Computed values

According to r²SCAN on r²SCAN+rVV10 geometries, a surface O atom (bonded to Si, and to Hf of the adsorbate; 0.4 Å below the adsorbate-free surface's top heavy atom) beside the adsorbed product of the step Hf-O-H* + InMe3 → Hf-O-InMe2* + CH4 (earlier: HfCl4 binds at O-H and loses Cl as HCl, then H2O replaces the grafted group's Cl with OH, releasing HCl (three times)) on SiO2(101) (α-cristobalite, single SiOH: 4.9 nm⁻²) (coverage 0.61 per nm²) (remark: the product may have lower forms) has a net Bader charge of the oxygen atom in the ground state of -1.45 e and a Bader charge on O in the core-hole state, including the charge of the hole of -0.82 e.